DFT results

When tetragonal Cs₂SeBr₂Cl₄ (space group I4/mmm) is calculated with DD-r²SCANH with spin-orbit coupling, the bandgap difference (lowest direct − fundamental, DD-r2SCANH) is 0.40 eV. We ran DD-r²SCANH with spin-orbit coupling on KSrBiO3 (space group P-3) and found that its bandgap difference (lowest direct − fundamental, DD-r2SCANH) is 0.25 eV. When schiavinatoite (NbBO₄) is calculated with DD-r²SCANH with spin-orbit coupling, the bandgap difference (lowest direct − fundamental, DD-r2SCANH) is 0.03 eV. We ran DD-r²SCANH with spin-orbit coupling on BiGeSbO6 (space group P312) and found that its bandgap difference (lowest direct − fundamental, DD-r2SCANH) is 0.31 eV.